1. YAg₈Mn₇F₄₈ (space group P1): r2SCAN+U density 4.47 g/cc, N(E_F) 0.279 per eV per atom
2. LiLaAg₁₅Ga₈Al₇Se₃₂ (space group P2): HSEsol density 5.36 g/cc, energy above the lowest-energy combination of other phases 25 meV atom⁻¹
3. Ge2Te2Se (space group Cmc21): r2SCAN+rVV10 density 6.09 g/cc, energy above the lowest-energy combination of other phases 79 meV atom⁻¹, atomisation energy per atom 3.22 eV atom⁻¹, N(E_F) 0.45 per eV per atom
4. Ni₂Pd₄Pt₃ (space group I4mm): r²SCAN density 14.68 g/cc, energy above the lowest-energy combination of other phases 1 meV atom⁻¹, atomisation energy per atom 4.83 eV atom⁻¹, N(E_F) 0.76 per eV per atom
5. La2PdGa (space group Pmmn): r²SCAN density 7.04 g/cc, energy above the lowest-energy combination of other phases 10 meV atom⁻¹, atomisation energy per atom 4.46 eV atom⁻¹, N(E_F) 0.71 per eV per atom
6. Sr19O18(O2)2 (space group P4/mmm): r²SCAN density 4.87 g/cc, energy above the lowest-energy combination of other phases 53 meV atom⁻¹, atomisation energy per atom 5.09 eV atom⁻¹, N(E_F) 0.12 per eV per atom
7. Ba₁₃Au₁₄Sb₁₄ (space group P3̄): r²SCAN density 7.92 g/cc, energy above the lowest-energy combination of other phases 16 meV atom⁻¹, atomisation energy per atom 3.70 eV atom⁻¹, N(E_F) 0.16 per eV per atom
8. Lu2TiO5 (space group Cmcm): r2SCAN+rVV10 density 7.16 g/cc, energy above the lowest-energy combination of other phases 87 meV atom⁻¹, atomisation energy per atom 7.18 eV atom⁻¹